First-principles data

DFT-PBEsol predicts that Sc at the Σ5 symmetric tilt GB in bcc Mo with boundary plane (310) and tilt axis [001] (1.27 solute atoms per nm²) (remark: the same calculation in r2SCAN missed its lab check) has a segregation energy at the most favorable segregation site, referenced to the lowest-energy bulk Mo site (negative means segregation is favorable) of -0.29 eV.
rev-vdW-DF2 predicts that the Cr adatom defect in free-standing monolayer phosphorene (remark: the same atoms are lower as another defect; such values missed their lab check) has a (1+/0) charge transition level above the VBM of 0.24 eV, a (1+/0) charge transition level below the CBM of 0.54 eV and a charge-state transition energy E(+1/0) on the absolute vacuum scale of -4.92 eV.
r²SCAN with semicore states gives an O atom (bonded to 2 In and 1 Ga at 1.80 to 2.19 Å) in amorphous InGaZnO_x (In/Ga/Zn molar ratio 3/2/1) (defect-free, quenched sample 8) (remark: such values missed their lab check; a learned potential made the glass) a ¹⁷O quadrupolar coupling constant C_Q of 4.79 MHz.
LAK with a full core hole on r²SCAN geometries predicts that an O atom (neighbours In at 2.09 Å (which has 6 O), In at 2.12 Å (6 O), In at 2.15 Å (6 O)) in amorphous InGaZnO_x (In/Ga/Zn molar ratio 3/1/1) (defect-free, quenched sample 5, 1 eV broadening, energy scale calibrated to ZnO's measured peak) (remark: not checked against measurements; a learned potential made the glass) has an O K-edge XAS peak cross-section (1st of 2 peaks) of 1.04 Mb and a σ_peak (O K-edge, 2nd of 2 peaks) of 0.89 Mb.
ωB97M-V/C-PCM//B3LYP-D4 gives the aqueous cleavage of the Sc-O bond of Sc(OH)2(H2O)-OSc(OH)2(H2O) (a cluster model of Sc2O3) by acid hydrolysis with H3O⁺ (3 further explicit waters, etchant at 1 mol/L, hydrolysis) (remark: this method missed its lab check; the change with temperature is unreliable; the metal has fewer neighbors than in many solids, so may react far more easily than its film; the metal may hold too few waters; ωB97M-V's barriers on metals are below measured ones; forms with a further bridge, which can be much lower, were left out) a base-10 logarithm of the per-bond Eyring rate in s⁻¹ at 80 °C and an etchant concentration of 1 mol L⁻¹ of 5.4 and a base-10 logarithm of the per-bond Eyring rate in s⁻¹ at 160 °C and an etchant concentration of 1 mol L⁻¹ of 6.5.
DD-RSH-CAM gives interstitial Ag in GaAl3P4 in P-43m (an ordered alloy) (remark: a lower state may be missing; this method missed its lab check) a maximum stable charge state, q_max of 1 e and a q_min (lowest stable charge state) of -1 e.
DFT-HSE06 predicts that a Si dangling bond with O_3 back-bonding and an added S, near the SiO2-on-Si(110) interface (4.3 Å into the amorphous SiO2 from interface 2) (remark: one site in one model; the site was built around H, so may be tight; a lower structure may be missing; not checked against measurements) has a binding energy Eb referenced to an isolated S atom, positive for a bound state, with the defect charge unchanged at 0 of 3.48 eV, a binding energy Eb referenced to an isolated S atom, positive for a bound state, with the defect charge unchanged at -1 of 4.83 eV, a sulfur binding energy referenced to the free atom for a Fermi level at the silicon valence band edge (positive when bound) of 2.63 eV, an energy gained on binding a free sulfur atom when the Fermi level lies at silicon mid-gap of 3.19 eV and a binding energy referenced to a single S atom in vacuum (n-type limit with EF at the Si CBM, positive for exothermic binding) of 3.94 eV.
r²SCAN ΔSCF gives a carbon-on-oxygen substitution adjacent to a lithium interstitial defect in monoclinic HfO2 in P21/c (charge +1, on the O site with 4 Hf at 2.14 to 2.25 Å, atom: C with 1 O at 1.63 Å, 4 Hf at 2.13 to 2.33 Å and 1 Li at 2.26 Å, part of the defect) (remark: such values missed their lab check) a C 1s BE shift referenced to the C_i defect with charge +4 of -9.03 eV, a C 1s BE shift due to initial-state effects, relative to the C_i defect at q = +4 of -7.82 eV and a final-state component of the C 1s CLS (vs. C_i with q = +4) of -1.21 eV.
rev-vdW-DF2 gives the reaction cyclo[C(CH3)CH2CH2CH2CH2]* → cyclo[C(CH3)CH2CH2CH2CH]* + H* on Al-terminated D023-ZrAl3(110) a stretched C-H bond length in the TS geometry (bond breaking) of 1.61 angstrom, an imaginary frequency of the transition state (magnitude, rigid slab) of 808 1/cm, a net QTAIM charge on the adsorbate in the transition state of -0.85 e and a ZPE correction to the forward barrier of -0.17 eV.
r²SCAN with semicore states gives an O atom (bonded to 1 Ga and 2 Zn at 1.80 to 1.93 Å) in amorphous InGaZnO_x (In/Ga/Zn molar ratio 1/1/2) (defect-free, quenched sample 7) (remark: such values missed their lab check; a learned potential made the glass) a ¹⁷O quadrupolar coupling constant C_Q of -4.46 MHz.
G0W0@ωB97X-D3(BJ)//ωB97X-D3(BJ) predicts that gaseous NiCl2(C2H4) (name: dichloro(ethylene)nickel) (remark: not checked against measurements) has a binding energy of occupied level 1 counted down from the HOMO, degenerate levels counted once of 10.5 eV, a binding energy of occupied level 2 counted down from the HOMO, degenerate levels counted once of 10.9 eV, a binding energy of occupied level 3 counted down from the HOMO, degenerate levels counted once of 11.0 eV, a binding energy of occupied level 4 counted down from the HOMO, degenerate levels counted once of 11.2 eV, a binding energy of occupied level 5 counted down from the HOMO, degenerate levels counted once of 11.3 eV and a binding energy of occupied level 6 counted down from the HOMO, degenerate levels counted once of 11.4 eV.
transition-state theory on r²SCAN+rVV10 gives a single Sn adatom on Ta(110) (remark: this method missed its lab check on barriers) a hop frequency per pathway in the easiest direction at 25 °C of 5e+07 s⁻¹, a hop frequency per pathway in the easiest direction at 100 °C of 4.2e+08 s⁻¹, a hop frequency per pathway in the easiest direction at 250 °C of 4.7e+09 s⁻¹ and a hop frequency per pathway in the easiest direction at 400 °C of 1.8e+10 s⁻¹.
transition-state theory on r²SCAN+rVV10 predicts that the ligand transfer F* + Si(CH3)4 → CH3* + SiF(CH3)3, which hands CH3 to the added Zr atom (originally bonded to 6 F) on β-ZrF4(100) with one ZrF4 adunit (1.54 nm² cell) (remark: this method missed its lab check on barriers; a lower path may exist) has a log10 of the rate constant (s⁻¹) from the adsorbed state at 150 °C of -6.7, a log10 of the rate constant (s⁻¹) from the adsorbed state at 250 °C of -3.2 and a log10 of the rate constant (s⁻¹) from the adsorbed state at 350 °C of -0.9.
rev-vdW-DF2//r²SCAN+rVV10 predicts that a neutral Y atom on Al's site in clean AlN(10-10) (1.23 nm² cell) (remark: r2SCAN+rVV10 missed its lab check) has an E_seg(6→surface), negative = favourable of -2.28 eV, a subsurface segregation energy from layer 6 to layer 2, negative if favored of -0.37 eV and a layer-6-to-layer-4 segregation energy, negative values favour segregation of -0.07 eV.
rev-vdW-DF2//r²SCAN+rVV10 gives the etch step (*C)3CF + F(g) → (*C)2CF2 + *C• (F• breaking the C-C back bond) on F-terminated diamond(111) with one F per top C atom (0.88 nm² cell) (remark: not checked against measurements; its electronic state is in doubt) a ΔE_rxn (separated reactants → product) of 4.42 eV.
DFT-PBEsol predicts that Ge at the Mo(110)/bcc Ta(110) coincidence interface (one solute atom per 0.63 nm², matched at 9:8 surface cells, rotated by 19.5°, Ta strained by 1.1% and 1.1%) (remark: the same calculation in r2SCAN missed its lab check; an idealized interface, with no sites tried inside the Ta; an atom of the conductor has entered the other material) has a Rice-Wang change in cleavage work per impurity atom (negative when embrittling), impurity left on the Mo side of the cleaved interface of -1.53 eV.
LAK on r²SCAN geometries gives the nearest metal to an H on metal at an O vacancy holding two H (charge 0) in amorphous In-Ga oxide (In:Ga = 1:1) (remark: such values missed their lab check; a learned potential made the glass; some sites include a lasting rearrangement of the glass) an average absolute value of e²qQ/h (C_Q) for ⁷¹Ga at 9 such sites occupied by gallium of 19.8 MHz, a minimum magnitude of C_Q(⁷¹Ga) over 9 such Ga sites of 12.3 MHz, a highest gallium-71 quadrupolar coupling magnitude C_Q across 9 sites where the atom is gallium of 31.1 MHz, a 1σ dispersion of the absolute quadrupole coupling constant C_Q of gallium-71 over 9 sites occupied by gallium of 5.6 MHz, a mean absolute value of the quadrupole coupling C_Q of ⁷¹Ga at the 6 sites bonded to 3 O atoms and 1 H atoms of 18.8 MHz and a mean absolute value of the quadrupole coupling C_Q of ⁷¹Ga at the 3 sites bonded to 4 O atoms and 1 H atoms of 21.9 MHz.
DD-RSH-CAM predicts that Hf on Ga's site in Ga3AlP4 in P-43m (an ordered alloy) (remark: spin-orbit coupling matters here, and is left out; less sure for a partly filled d or f shell; this method missed its lab check) has a (1+/0) charge transition level above the VBM of 1.70 eV and a (1+/0) charge transition level below the CBM of 0.67 eV.
PBE0-D3(BJ)/SMD//B3LYP-D4 predicts that the aqueous-phase attack of the HF2⁻ ion that cleaves the Si–N bond of SiF3-NHSiH3 (a cluster representing silicon nitride) (6 further explicit waters, etchant at 1 mol/L, associative path) (remark: this method missed its lab check; rough, as its top isn't a saddle; ωB97M-V's Si-N barriers are far below those from measured etch rates) has an activation free energy at 25 °C (largest rise from the reactants or any earlier minimum) of 32.7 kJ/mol and a base-10 logarithm of the per-bond Eyring rate in s⁻¹ at 25 °C and an etchant concentration of 1 mol L⁻¹ of 7.1.
collision-limit rate theory on PW6B95-D3(BJ)//ωB97X-D3(BJ) gives the formation of Si(CH2)(CH3)3 and HBr from Si(CH3)4 and a free Br atom via gas-phase abstraction (remark: no saddle was found, and the real rate may be far lower) a common logarithm of an upper bound on the second-order rate coefficient in cm³ molecule⁻¹ s⁻¹ at 100 °C in the infinite-pressure limit of -15.0, a common logarithm of an upper bound on the second-order rate coefficient in cm³ molecule⁻¹ s⁻¹ at 200 °C in the infinite-pressure limit of -13.2, a common logarithm of an upper bound on the second-order rate coefficient in cm³ molecule⁻¹ s⁻¹ at 300 °C in the infinite-pressure limit of -12.0 and a common logarithm of an upper bound on the second-order rate coefficient in cm³ molecule⁻¹ s⁻¹ at 400 °C in the infinite-pressure limit of -11.1.
BEEF-vdW on rescaled rev-vdW-DF2 geometries gives outward H diffusion at CoSi2(110) (Co/Si termination) (the most weakly bound atom of an adsorbed layer of 9.9 H atoms/nm² (8 per cell), with the others left on the surface, from its most stable site up to 2.15 Å deep to that on the surface) (remark: not checked against measurements; the saddle leads to a state with another adatom moved) an effective barrier for the overall process, ZPE not included of 0.12 eV.
transition-state theory on HSE06-D3(BJ)//r²SCAN+rVV10 gives the ligand transfer F* + HCOOH → HCOO* + HF, which hands HCOO to a top La atom (originally bonded to 9 F) on LaF3 (0001) (1.33 nm² cell) (remark: r2SCAN+rVV10 missed its lab check on barriers; a lower path may exist; the products lie above the transition state; the saddle may be that of another motion) a lg(r/s⁻¹) per free surface site at 250 °C, starting from the gas at a pressure of 1 Torr of 4.7, a lg(r/s⁻¹) per free surface site at 350 °C, starting from the gas at a pressure of 1 Torr of 4.1, a log10 of the rate constant (s⁻¹) from the adsorbed state at 150 °C of 6.6, a log10 of the rate constant (s⁻¹) from the adsorbed state at 250 °C of 7.6 and a log10 of the rate constant (s⁻¹) from the adsorbed state at 350 °C of 8.3.
DFT-r2SCAN gives Mn diffusion along the Σ27 (115)[1-10] symmetric tilt grain boundary in fcc Cu (remark: this method missed its lab check; may depend on the cell's width) an activation energy difference relative to bulk diffusion, along the easiest direction of -0.36 eV and an activation enthalpy of s·δ·Dgb relative to volume diffusion, lowest-energy direction of -0.65 eV.
rev-vdW-DF2 with HSE06 band edges predicts that an arsenic-on-oxygen substitution in Pb2ZrTiO6 in R3m (on the 9b site with 1 Zr + 1 Ti + 1 Pb neighbours at a mean 2.19 Å, with the pure elements as reservoirs) (remark: not checked against measurements) has a formation energy ΔEf with the Fermi level at the center of the bandgap of 5.97 eV and a most stable charge state with the Fermi level at midgap of 5 e.